First-principles data

silicon (Si) [Fd-3m, No. 227], (210) cleavage
functional: DFT (r2SCAN)
remark: this method missed its lab check; leaves out plastic flow and lattice trapping
ideally brittle (Griffith) mode I toughness, minimised over crack front orientation: 0.74 MPa m^0.5
Griffith fracture toughness K_Ic (max. over crack front orientations): 0.76 MPa m^0.5

ruthenium aluminide (RuAl) [Pm-3m, No. 221], (110) cleavage
functional: DFT (r2SCAN)
remark: this method missed its lab check; r2SCAN probably overstates the clean faces' magnetism; leaves out plastic flow and lattice trapping
ideally brittle (Griffith) mode I toughness, minimised over crack front orientation: 1.23 MPa m^0.5
Griffith fracture toughness K_Ic (max. over crack front orientations): 1.27 MPa m^0.5